Calculated properties

## InAsAlN3 (P21)
PET-OMat-S+D3(BJ) (machine-learned potential) results
remark: without LO-TO splitting
highest-frequency Γ mode without LO–TO splitting: 789 cm⁻¹

## ZrSiCSn (Pmm2)
PET-OMat-S (machine-learned potential) results
remark: without LO-TO splitting
highest-frequency Γ mode without LO–TO splitting: 783 cm⁻¹

## ZrS<sub>2</sub>, nanosheet
PBE results
remark: without LO-TO splitting
highest-frequency Γ mode without LO–TO splitting: 334 cm⁻¹

## MgSr (Pm-3m), lattice parameters set to SrCd values
PBE+D3(BJ) results
remark: without LO-TO splitting
highest-frequency Γ mode without LO–TO splitting: 198 cm⁻¹